DFT results

Formula & Space group & Case & Method & Remark & Result \\
\hline
Rb₂CoI₄ & P2₁/m, #11 & neutral Co self-interstitial, 28-atom cell & EV93 & - & total spin moment m_s of the cell 13 μ_B; largest on-site spin moment 2.308 μ_B \\
K₂LiGaF₆ & Fm3̄m, #225 & Tl-for-K substitution, 1 in 6 & hybrid DFT (HSE06) & - & ⟨d_NN⟩ (dopant site, 12-fold coordination) 2.930 Å; atomic volume change ΔΩ/Ω_0 2.782 % \\
Ru₂Co(112̄0) slab & P6̄m2, #187 & 4.0 Å film & DFT (r2SCAN) & - & D(E) averaged from about 0.2 eV below to about 0.2 eV above E_F 1.032 states/eV per atom; DOS spin polarization near E_F -9.85 %; largest on-site spin moment 2.140 μ_B \\
TaRhCuGa & F4̄3m, #216 & neutral Ta vacancy, 32-atom cell & DFT (r2SCAN) & - & calculated largest energy gap near the Fermi level 0.214 eV; calculated occupied-unoccupied gap 0.000 eV \\
Sc₂InS(112̄0) slab & R3̄m, #166 & 3.5 Å film & DFT (r2SCAN) & - & surface formation energy 1.19 J m⁻² \\
Zr₃N₂ & Immm, #71 & neutral Zr vacancy (site 1 of 2), 35-atom cell & DFT (r2SCAN) & - & D(E) averaged from about 0.4 eV below to about 0.4 eV above E_F 0.430 states/eV per atom \\
Ta₈Mo & I4/mmm, #139 & - & vdW-DF-C09 & - & D(E) averaged from about 0.2 eV below to about 0.2 eV above E_F 1.189 states/eV per atom \\
Ti₂Pd₂In(100) slab & P4/mbm, #127 & 11.0 Å film & DFT (r2SCAN) & - & WF 3.86 eV \\
YScInN3 & P4/nmm & (001) surface, 13.9 Å film & TASK & - & calculated minimum vertical band gap 1.201 eV \\
VTeI & P2₁/m, #11 & - & rev-vdW-DF2 & doubtful & hole eff. mass (directional harmonic avg.) 1.343 m_0 \\
La₂Pd₄AuSb₃ & P4̄m2, #115 & neutral Au self-interstitial, 30-atom cell & DFT (r2SCAN) & - & D(E) averaged from about 0.4 eV below to about 0.4 eV above E_F 0.410 states/eV per atom \\
titanium dibromide (TiBr₂) & C2/m, #12 & sheet, 4 layers & DFT (LDA) & - & ionization energy 4.40 eV \\